First-principles data

| crystal | case | method | remark | result |
|---|---|---|---|---|
| solid Hf(C8H14NO2)2(NEt2)2 (C8H14NO2 has SMILES COCCN=C(C)C=C(C)[O-]) | molecular crystal, P21/c symmetry, primitive-cell Z = 4, hypothetical structure with the Zr analogue as template | r²SCAN-D4//rev-vdW-DF2 | the same calculation in rev-vdW-DF2 missed its lab check on differences between like compounds | electronic sublimation energy (no vibrational corrections) 138.0 kJ/mol; latent heat of sublimation at 298 K, estimated by subtracting 2RT from the static energy 133.1 kJ/mol; ΔE$_{disp}$ (D4 part of the static sublimation energy) 98.4 kJ/mol |
| the sublimation 1/2 In2(hmds)4Cl2(s) → InC12ClH36N2Si4(g) | molecular crystal, space group P-1, 2 formula units per primitive cell | PBE0-D4//rev-vdW-DF2 | the same calculation in rev-vdW-DF2 missed its lab check on differences between like compounds | electronic sublimation energy (no vibrational corrections) 126.9 kJ/mol; latent heat of sublimation at 298 K, estimated by subtracting 2RT from the static energy 121.9 kJ/mol |
| solid Bi(C10H21O)3 (C10H21O has SMILES CC(C)C([O-])(C(C)C)C(C)C) | molecular crystal, space group P21/c, Z = 4 in the primitive cell | r²SCAN+rVV10//rev-vdW-DF2 | the same calculation in rev-vdW-DF2 missed its lab check on differences between like compounds | electronic sublimation energy (no vibrational corrections) 174.8 kJ/mol; latent heat of sublimation at 298 K, estimated by subtracting 2RT from the static energy 169.9 kJ/mol |
| crystalline Ru(GeCl$_{3}$)$_{2}$(CO)$_{4}$ | molecular crystal, space group P21/c, Z = 2 in the primitive cell | r²SCAN-D4//rev-vdW-DF2 | the same calculation in rev-vdW-DF2 missed its lab check on differences between like compounds | electronic sublimation energy (no vibrational corrections) 108.8 kJ/mol; heat of sublimation at 298 K 103.0 kJ/mol; ΔE$_{disp}$ (D4 part of the static sublimation energy) 65.9 kJ/mol |
| the sublimation Ag4(C10H17N2)4(s) → Ag4(C10H17N2)4(g) (C10H17N2 has SMILES CC1(C)CC2CC(C)(C)[N-]C2=N1) | molecular crystal, space group Fddd, 2 formula units per primitive cell, an ordered model of a disordered crystal | PBE0-D4//rev-vdW-DF2 | the same calculation in rev-vdW-DF2 missed its lab check on differences between like compounds | electronic sublimation energy (no vibrational corrections) 191.1 kJ/mol; heat of sublimation at 298 K 186.8 kJ/mol; ΔE$_{disp}$ (D4 part of the static sublimation energy) 251.2 kJ/mol |
| solid Mo(hfa)3 | molecular crystal, space group P-3, Z = 6 in the primitive cell | r²SCAN+rVV10//rev-vdW-DF2 | the same calculation in rev-vdW-DF2 missed its lab check on differences between like compounds | electronic sublimation energy (no vibrational corrections) 157.7 kJ/mol; latent heat of sublimation at 298 K, estimated by subtracting 2RT from the static energy 152.8 kJ/mol |
| transfer of 2 CdI$_{2}$ units from the solid to the gas phase as Cd$_{2}$I$_{4}$ | structure: layered, space group: P3m1, formula units per primitive cell: 10 | r²SCAN-D4//rev-vdW-DF2 | the same calculation in rev-vdW-DF2 missed its lab check on differences between like compounds | electronic sublimation energy (no vibrational corrections) 196.6 kJ/mol; latent heat of sublimation at 298 K, estimated by subtracting 2RT from the static energy 191.6 kJ/mol |
| solid Ni(tBu-dad)2 | molecular crystal, space group P21/c | r²SCAN-D4//rev-vdW-DF2 | the same calculation in rev-vdW-DF2 missed its lab check on differences between like compounds | electronic sublimation energy (no vibrational corrections) 113.1 kJ/mol; heat of sublimation at 298 K 110.2 kJ/mol; ΔE$_{disp}$ (D4 part of the static sublimation energy) 81.9 kJ/mol |
| solid Ta(C5H15N2Si)2Cl3 (C5H15N2Si has SMILES CN(C)[N-][Si](C)(C)C) | molecular crystal, space group P21/c, Z = 8 in the primitive cell | r²SCAN+rVV10//rev-vdW-DF2 | the same calculation in rev-vdW-DF2 missed its lab check on differences between like compounds | electronic sublimation energy (no vibrational corrections) 139.8 kJ/mol; latent heat of sublimation at 298 K, estimated by subtracting 2RT from the static energy 134.8 kJ/mol |
| the sublimation 1/4 Cu4(C6H14PSe2)4(s) → CuC6H14PSe2(g) (C6H14PSe2 has SMILES CC(C)P(=[Se])([Se-])C(C)C) | molecular crystal, space group P21/c, 4 formula units per primitive cell | r²SCAN+rVV10//rev-vdW-DF2 | the same calculation in rev-vdW-DF2 missed its lab check on differences between like compounds | electronic sublimation energy (no vibrational corrections) 222.1 kJ/mol; latent heat of sublimation at 298 K, estimated by subtracting 2RT from the static energy 217.1 kJ/mol |